Calculations on Ti substituting for V in a sheet of VSe5 (1 in 6) with r2SCAN+D3(BJ) yield a spin polarization near E_F of 31.27 %, a net spin magnetisation per cell of 4.957 Bohr magnetons and a maximum local spin moment of 1.307 Bohr magnetons.
With HSE06 hybrid DFT, we obtain for the (001) facet of Rh5Ni4 [I4/mmm] (film thickness 3.6 Å) a spin polarization near E_F of 3.15 % and a maximum local spin moment of 1.383 Bohr magnetons.
Calculations on a neutral v_Zr center in Zr2Co2Au [P4/mbm] (30 atoms per supercell) with HSE06 hybrid DFT yield a spin polarization near E_F of 9.40 % and a maximum local spin moment of 1.669 Bohr magnetons.